Within PET-OMAD-S (machine-learned potential), Zn2SSe in P-4m2 (+4.5% biaxial strain in the (001) plane, other dimensions held) is found to have an E_strained − E_unstrained of 35.84 meV per atom and an avg. in-plane stress (+ = tension) of 5.599 GPa.

lithium calcium germanate in I-42m (+4.5% biaxial strain in the (001) plane, other dimensions held) was studied in r2SCAN meta-GGA, where its E_strained − E_unstrained equals 29.07 meV per atom and its avg. in-plane stress (+ = tension) equals 9.527 GPa.

Within r2SCAN meta-GGA, InAlP2 in P-4m2 (-3.6% uniaxial strain along [100]) is found to have an E_strained − E_unstrained of 11.24 meV per atom and an applied uniaxial stress (σ > 0 for tension) of -4.367 GPa.

lithium iodide in Fm-3m (+1.5% biaxial strain in the (001) plane) was studied in CHGNet 0.3.0+D3(BJ) (machine-learned potential), where its E_strained − E_unstrained equals 1.160 meV per atom and its avg. in-plane stress (+ = tension) equals 0.456 GPa.

GaIn2N3 in P-3m1 (+3% biaxial strain in the (0001) plane) was studied in DFT (PBEsol) (remark: doubtful), where its E_strained − E_unstrained equals 24.76 meV per atom.

Al2InPAs2 in P3m1 (-1.5% uniaxial strain along [1-100]) was studied in DFT (PBEsol), where its E_strained − E_unstrained equals 1.620 meV per atom and its applied uniaxial stress (σ > 0 for tension) equals -1.438 GPa.

C in Fd-3m (+1.6% uniaxial strain along [001]) was studied in GFN1-xTB (tight binding), where its E_strained − E_unstrained equals 4.254 meV per atom and its applied uniaxial stress (σ > 0 for tension) equals 15.35 GPa.

GaSrGeH in P3m1 (+3% biaxial strain in the (0001) plane) was studied in vdW-DF-C09, where its E_strained − E_unstrained equals 14.92 meV per atom and its avg. in-plane stress (+ = tension) equals 3.943 GPa.

zinc-blende cadmium selenide (+1.6% biaxial strain in the (001) plane) was studied in PET-MAD-S 1.6 (machine-learned potential), where its E_strained − E_unstrained equals 1.972 meV per atom and its avg. in-plane stress (+ = tension) equals 0.677 GPa.

alpha-GeTe in R3m (-2.4% biaxial strain in the (0001) plane) was studied in r2SCAN meta-GGA, where its E_strained − E_unstrained equals 9.685 meV per atom and its avg. in-plane stress (+ = tension) equals -2.300 GPa.

antifluorite Rb2Se in Fm-3m (-1.5% biaxial strain in the (001) plane) was studied in r2SCAN meta-GGA, where its E_strained − E_unstrained equals 1.772 meV per atom and its avg. in-plane stress (+ = tension) equals -0.425 GPa.

Within DFT (PBEsol), half-Heusler titanium cobalt antimonide in F-43m (-1.2% biaxial strain in the (001) plane) is found to have an E_strained − E_unstrained of 5.077 meV per atom and an avg. in-plane stress (+ = tension) of -3.998 GPa.

cadmium oxide in Fm-3m (+1.6% uniaxial strain along [111]) was studied in PET-MAD-S 1.6 (machine-learned potential), where its E_strained − E_unstrained equals 1.522 meV per atom and its applied uniaxial stress (σ > 0 for tension) equals 2.393 GPa.

GaBNP in P3m1 (+1.2% biaxial strain in the (0001) plane) was studied in MACE-MPA-0+D3(BJ) (machine-learned potential), where its E_strained − E_unstrained equals 2.662 meV per atom and its avg. in-plane stress (+ = tension) equals 2.968 GPa.

Within rigid-ion Morse (force field), rock-salt strontium oxide (+2.25% biaxial strain in the (001) plane) is found to have an E_strained − E_unstrained of 9.241 meV per atom and an avg. in-plane stress (+ = tension) of 3.619 GPa.

Within Stillinger-Weber (force field), wurtzite zinc sulfide (+1.6% biaxial strain in the (0001) plane, other dimensions held) is found to have an E_strained − E_unstrained of 4.894 meV per atom and an avg. in-plane stress (+ = tension) of 2.392 GPa.